amorphous SiO2 with 4.1 OH/nm², reaction [C2H3O2]* + AlMe2(OiPr) → Me* + [C2H3O2]AlMe(OiPr) (AlMe2(OiPr) = isopropoxodimethylaluminium) at a full inhibitor layer of acetic acid (bound by AcOH + OH* → C2H3O2* + H2O; 3.4 per nm²), 1.45 nm² cell | optB88-vdW//r²SCAN+rVV10 (remark: not checked against measurements; an unconfirmed saddle; one patch of a glass that a learned potential made; the slab has a lower form) | apparent activation energy relative to the separated reactants: 0.10 eV | activation barrier from the adsorbed state: 1.64 eV
clean W(110) surface, reaction HfCpCl3 → Hf(C5H5)Cl2* + Cl* (HfCpCl3 = trichloro(cyclopentadienyl)hafnium) at a full inhibitor layer of butanethiol (bound by BuSH → C4H9* + S* + ½ H2; 2.7 per nm²), less one molecule per cell,, 1.48 nm² cell | optB88-vdW//r²SCAN+rVV10 (remark: not checked against measurements) | apparent activation energy relative to the separated reactants: -1.32 eV | activation barrier from the adsorbed state: 0.33 eV | final-state energy with products adsorbed, relative to reactants at infinite separation: -1.69 eV
amorphous Al2O3 with 7.2 OH/nm², reaction [C2H3O2]* + WCl5 → Cl* + [C2H3O2]WCl4* at a full inhibitor layer of acetic acid (bound by AcOH + OH* → C2H3O2* + H2O; 5.4 per nm²), less one molecule per cell,, 1.11 nm² cell | r²SCAN+rVV10 (remark: not checked against measurements; from a constrained structure, not a true saddle; one patch of a glass that a learned potential made; the reference layer relaxed to a lower form; the slab has a lower form) | apparent activation energy relative to the separated reactants: 0.19 eV | activation barrier from the adsorbed state: 1.82 eV
H/Ru(0001) (θ = 1 ML, fcc hollows), reaction HfCp(NMe2)3 → Hf(NMe2)3* + C5H5* (HfCp(NMe2)3 = (cyclopentadienyl)tris(dimethylamido)hafnium), 1.01 nm² cell | RPBE//r²SCAN+rVV10 (remark: r2SCAN+rVV10 missed its lab check on barriers; crowded by its periodic images) | apparent activation energy relative to the separated reactants: 3.53 eV
clean Co(0001) surface, reaction Ru(EtCp)2 → C14H17Ru* + H* (by C-H scission; Ru(EtCp)2 = bis(ethylcyclopentadienyl)ruthenium) at a full inhibitor layer of acetic acid (bound by AcOH → C2H3O2* + ½ H2; 6.8 per nm²), less one molecule per cell,, 1.47 nm² cell | optB88-vdW//r²SCAN+rVV10 (remark: not checked against measurements) | apparent activation energy relative to the separated reactants: 0.46 eV | activation barrier from the adsorbed state: 1.56 eV | inhibitor-induced shift in transition-state energy (inhibited minus uninhibited surface, each at its best site): 0.91 eV | final-state energy with products adsorbed, relative to reactants at infinite separation: 0.31 eV
clean Mo(110) surface, reaction [CH2O]* + Mo(NtBu)2(NMe2)2 → NMe2* + [CH2O]Mo(NtBu)2(NMe2)* (Mo(NtBu)2(NMe2)2 = bis(tert-butylimido)bis(dimethylamido)molybdenum) at a full inhibitor layer of trimethoxy(propyl)silane (bound by Si(nPr)(OMe)3 → SiC5H13O2* + CH2O* + ½ H2; 2.0 per nm²), less one molecule per cell,, 1.54 nm² cell | r²SCAN+rVV10 (remark: not checked against measurements) | apparent activation energy relative to the separated reactants: -0.38 eV | activation barrier from the adsorbed state: 0.85 eV | final-state energy with products adsorbed, relative to reactants at infinite separation: -1.25 eV
amorphous WO3 with 4.1 OH per nm² (a model of tungsten's native oxide), reaction O-H* + Ru(EtCp)2 → O-Ru(EtCp)* + EtCpH (Ru(EtCp)2 = bis(ethylcyclopentadienyl)ruthenium) at a full inhibitor layer of acetic acid (bound by AcOH + OH* → C2H3O2* + H2O; 3.4 per nm²), less one molecule per cell,, 1.46 nm² cell | rev-vdW-DF2//r²SCAN+rVV10 (remark: not checked against measurements; from a constrained structure, not a true saddle; one patch of a glass that a learned potential made) | apparent activation energy relative to the separated reactants: 0.58 eV | inhibitor-induced shift in transition-state energy (inhibited minus uninhibited surface, each at its best site): 0.57 eV
β-Si3N4(0001) with mixed OH/NH termination (6.0 and 6.0 groups per nm², respectively), reaction O-H* + MoO2Cl2 → O-MoO2Cl* + HCl at a full inhibitor layer of bis(dimethylamino)dimethylsilane (bound by SiMe2(NMe2)2 + H* → SiC4H12N* + C2H7N; 2.0 per nm²), less one molecule per cell,, 1.50 nm² cell | r²SCAN+rVV10 (remark: not checked against measurements; the slab has a lower form) | apparent activation energy relative to the separated reactants: 0.10 eV | activation barrier from the adsorbed state: 1.03 eV | final-state energy with products adsorbed, relative to reactants at infinite separation: -0.59 eV | reaction energy to the fully separated products, referenced to the separated reactants: -0.05 eV
clean (100) surface of TiN, reaction Mo(NtBu)2(NMe2)2 → Mo(NtBu)2(NMe2)* + NMe2* (Mo(NtBu)2(NMe2)2 = bis(tert-butylimido)bis(dimethylamido)molybdenum) at a full inhibitor layer of 3-hexyne (bound by hexyne → C6H9* + ½ H2; 2.8 per nm²), less one molecule per cell,, 1.78 nm² cell | r²SCAN+rVV10 (remark: not checked against measurements; from a constrained structure, not a true saddle) | apparent activation energy relative to the separated reactants: 0.41 eV | activation barrier from the adsorbed state: 1.47 eV | inhibitor-induced shift in transition-state energy (inhibited minus uninhibited surface, each at its best site): 3.43 eV
amorphous Ta2O5 with 4.7 OH/nm², reaction Hf(OiPr)4 → Hf(OiPr)3* + OiPr* (Hf(OiPr)4 = tetraisopropoxohafnium), 1.27 nm² cell | HSE06-D3(BJ)//r²SCAN+rVV10 (remark: r2SCAN+rVV10 missed its lab check on barriers; crowded by its periodic images; one patch of a glass that a learned potential made; the saddle may be that of another motion; the slab has a lower form) | apparent activation energy relative to the separated reactants: -2.02 eV
amorphous HfO2 with 6.7 F per nm², reaction F* + aniline → NHPh* + HF, 1.19 nm² cell | optB88-vdW//r²SCAN+rVV10 (remark: r2SCAN+rVV10 missed its lab check on barriers; one patch of a glass that a learned potential made; the slab has a lower form) | apparent activation energy relative to the separated reactants: 0.69 eV
hydroxylated m-ZrO2(-111), bridging OH coverage 4.5 nm⁻², reaction O-H* + Hf(NMe2)4 → O-Hf(NMe2)3* + HNMe2 (Hf(NMe2)4 = tetrakis(dimethylamido)hafnium) at a full inhibitor layer of (dimethylamino)trimethylsilane (bound by SiMe3(NMe2) + H* → SiC3H9* + C2H7N; 3.0 per nm²), less one molecule per cell,, 1.33 nm² cell | rev-vdW-DF2//r²SCAN+rVV10 (remark: not checked against measurements) | apparent activation energy relative to the separated reactants: -0.03 eV | activation barrier from the adsorbed state: 0.43 eV | inhibitor-induced shift in transition-state energy (inhibited minus uninhibited surface, each at its best site): 1.86 eV | final-state energy with products adsorbed, relative to reactants at infinite separation: -0.77 eV | reaction energy to the fully separated products, referenced to the separated reactants: -0.95 eV